RPA@r2SCAN predicts that Na3SF (Pm-3m, #221) has a formation energy per atom of -2.0 eV/atom. r2SCAN+rVV10 predicts that Cu6GaSb (Pmm2, #25) (remark: doubtful: it includes the strain energy of another functional's geometry) has a formation energy per atom of 0.0 eV/atom. WC gives Ta3Ir4Ag (P4/mmm, #123) (remark: doubtful: it includes the strain energy of another functional's geometry) a formation energy per atom of -0.3 eV/atom. DFT-PBEsol gives Fe5Co2Ni (P4/mmm) a formation energy per atom of 0.0 eV/atom. OFR2 gives WSn4S8Se2 (P3m1) (remark: doubtful: it includes the strain energy of another functional's geometry) a formation energy per atom of -0.4 eV/atom. DFT (LDA) predicts that MnFe3PdPt5 (Pmm2, #25) (remark: not the ground state; doubtful: it includes the strain energy of another functional's geometry) has a formation energy per atom of -0.1 eV/atom. DFT-r2SCAN gives AgSn5Sb4 (I4/mmm, #139) a formation energy per atom of 0.1 eV/atom. vdW-DF3-opt1 gives TaPd2 (Immm, #71) a formation energy per atom of -0.5 eV/atom. PET-OMat-S (machine-learned potential) predicts that SrCaPb2Te4 (Imma, #74) (Imma order with 62% unlike pairs) has a formation energy per atom of -1.0 eV/atom. DFT-PBEsol gives Rb6Bi2SC4O16 (Fd-3, #203) a formation energy per atom of -1.5 eV/atom. DFT-PBEsol gives NbV3O8 (P2/m) a formation energy per atom of -2.5 eV/atom. DFT-r2SCAN gives Mg2Ge3 (Pnnm, #58) a formation energy per atom of 0.1 eV/atom. MACE-MPA-0 (machine-learned potential) gives SnGe2SiO8 (P-4, #81) a formation energy per atom of -2.0 eV/atom. DFT-r2SCAN gives FeRh2Al3 (P4/mmm, #123) a formation energy per atom of -0.9 eV/atom. DFT-PBEsol predicts that Mn2NiGa3 (P4/mmm, #123) has a formation energy per atom of -0.2 eV/atom. DFT (LDA) gives kesterite Cu2ZnSnSe4 (remark: doubtful: it includes the strain energy of another functional's geometry) a formation energy per atom of -0.2 eV/atom. As measured, Cu2ZnSnSe4 (I-4) has a formation enthalpy of -391.91 kJ/mol, or -0.50773 eV/atom (298 K, calorimetry from elements). SevenNet-0+D3(BJ) (machine-learned potential) gives MgPSe3 (R-3, #148) a formation energy per atom of -0.6 eV/atom. DFT-PBEsol predicts that CdCuAs (I41md, #109) has a formation energy per atom of 0.1 eV/atom. DFT-PBEsol gives WRu3FeSi5 (P4mm) a formation energy per atom of -0.5 eV/atom. vdW-DF-cx gives LaPdZn2Si (Imm2) (remark: doubtful: it includes the strain energy of another functional's geometry) a formation energy per atom of -0.6 eV/atom. DFT-PBEsol predicts that Nb2MnFeIr2Al2 (P-4m2, #115) has a formation energy per atom of -0.5 eV/atom. BEEF-vdW gives CrInAl2 (I4/mmm, #139) a formation energy per atom of 0.1 eV/atom. DFT-PBEsol gives RbNa2Li3P2 (R-3m, #166) a formation energy per atom of -0.4 eV/atom. DFT (LDA) gives Ir2AuCu21 (P2/m, #10) (remark: doubtful: it includes the strain energy of another functional's geometry) a formation energy per atom of 0.1 eV/atom. DFT-PBEsol gives cubic double perovskite Sr2AlNbO6 a formation energy per atom of -3.1 eV/atom. r2SCAN+D3(BJ) gives Ti4S2Se5Te (P3m1, #156) a formation energy per atom of -1.3 eV/atom. DFT-r2SCAN gives Hf2FeSi (Cmcm) (remark: doubtful: it includes the strain energy of another functional's geometry) a formation energy per atom of -0.5 eV/atom. SevenNet-l3i5 (machine-learned potential) predicts that SrMnAl3 (Pm-3m, #221) has a formation energy per atom of -0.1 eV/atom. MS-PBEl predicts that Be4CdSnS6 (P2/m, #10) (remark: doubtful: it includes the strain energy of another functional's geometry) has a formation energy per atom of -0.4 eV/atom. DFT-r2SCAN gives Ba2ZnSeO6 (R-3m, #166) a formation energy per atom of -2.0 eV/atom. PET-MAD-S 1.6 (machine-learned potential) gives Sr2PdGa3 (P-6m2, #187) a formation energy per atom of -0.7 eV/atom. DFT (LDA) gives In4SbAs3Sn4S4 (R3m, #160) (remark: doubtful: it includes the strain energy of another functional's geometry) a formation energy per atom of -0.3 eV/atom.